DFT results

GGA-PBE run on SnGa (I-4m2, #119) finished: lattice constant a = 5.542 Å, lattice constant c = 3.126 Å, density = 6.516 g/cm³, mean distance to the nearest neighbour = 2.879 Å, mean distance from Ga to its 6 nearest neighbours = 2.962 Å
GGA-PBE run on HfSiC2 (P3m1) finished: lattice constant a = 3.325 Å, lattice constant c = 11.15 Å, density = 7.176 g/cm³, mean distance to the nearest neighbour = 1.996 Å, shortest distance between two atoms = 1.892 Å
GGA-PBEsol run on SnTiS4 (Imma, #74), Ga incorporated on the Sn sublattice, 1/6 substitution finished: lattice constant a = 6.745 Å, lattice constant b = 7.273 Å, lattice constant c = 10.20 Å, mean distance from the doped site to its 6 nearest neighbours = 2.479 Å, change in volume per atom = -1.768 %
GGA-PBEsol run on Ga5P2As3 (R3m, #160) finished: lattice constant a = 3.940 Å, lattice constant c = 48.21 Å
GGA-PBEsol run on InAs (P3m1), Mn substituting for In, 1 in 18 finished: lattice constant a = 4.271 Å, lattice constant c = 7.042 Å, mean distance from the doped site to its 4 nearest neighbours = 2.443 Å, change in volume per atom = -1.482 %
r²SCAN run on MoNb2CN2 (P-6m2, #187), In incorporated on the Mo sublattice, 1/4 substitution finished: lattice constant a = 2.982 Å, lattice constant c = 8.587 Å, mean distance from the doped site to its 6 nearest neighbours = 2.298 Å, change in volume per atom = 2.132 %
r2SCAN+rVV10 run on CdPbSSe (R3m, #160) finished: lattice constant a = 4.018 Å, lattice constant c = 20.97 Å
GGA-PBEsol run on AlCu2Ag2 (I4mm, #107) finished: lattice constant a = 2.982 Å, lattice constant c = 15.89 Å